Simulation summary

At the BEEF-vdW level, Ta8Ga (Immm) shows a N(E) within ~0.4 eV of E_F of 0.922 states/eV per atom.

According to PET-MAD-S 1.6 (machine-learned potential), monoclinic Nb2Rh2AsP (P2_1/m) has an E_form of -0.84 eV/atom.

At the MACE-MPA-0 (machine-learned potential) level, Pb6S2Te3Se (Cm) shows a polycrystalline shear wave velocity of 1.590 km s⁻¹ and a Debye characteristic temperature from elastic data of 166.2 K.

According to DFT-LDA, a (100) slab of monoclinic Zr2Pt2Ga (C2/c) (d_slab = 4.4 Å) has a N(E) within ~0.2 eV of E_F of 0.726 states/eV per atom.

At the HSE06 hybrid DFT level, a film, in (101) orientation, of Ti3RuZn2 (thickness ≈ 9 Å, indexed as {310} in the underlying cubic cell) shows a theoretical energy band gap of 0.00 eV.

At the HSE06 hybrid DFT level, P at the Se position (P_Se) (3-fold site) in Chevrel-phase SrMo6Se8 (1 out of 16) shows a N(E) within ~0.4 eV of E_F of 0.279 states/eV per atom.

According to r2SCAN+SOC, a (110) slab of tetragonal Rh3PtAl4 (P4/mmm) (d_slab = 4.1 Å) has a N(E) within ~0.2 eV of E_F of 0.439 states/eV per atom.

According to HSE06 hybrid DFT, a (100) slab of matlockite-type BaFI (P4/nmm) (d_slab = 11.5 Å) has a theoretical E_g (direct) of 4.507 eV.

At the PET-MAD-S 1.6 (machine-learned potential) level, BaIr2Sn2 (I4/mmm) shows a Voigt–Reuss–Hill shear modulus of 40.30 GPa, an E_VRH of 102.4 GPa, an elastic modulus C11 of 138.8 GPa, an elastic modulus C12 of 50.27 GPa, an elastic modulus C13 of 55.08 GPa and an elastic modulus C33 of 86.43 GPa.

According to DFT (PBEsol), tetragonal ordered Ta0.2Nb0.8Ru (P4/m) has a lowest zone-centre optic mode frequency (negative when imaginary) of 65.06 cm⁻¹.

At the r2SCAN meta-GGA level, a neutral Mg vacancy in CsMgAgS2 (Cmme) (30-atom cell) shows an average nearest-neighbor outward relaxation at the defect site of 0.116 Å and a maximum host-atom displacement Δr_max of 0.212 Å.

According to DFT (PBEsol), a neutral Pt-on-Ta antisite (Pt_Ta) in tetragonal Ta2Pt9Ni (P4/mmm) (pure-element reservoirs, 24-atom supercell) has a defect formation enthalpy ΔH_f of 3.03 eV.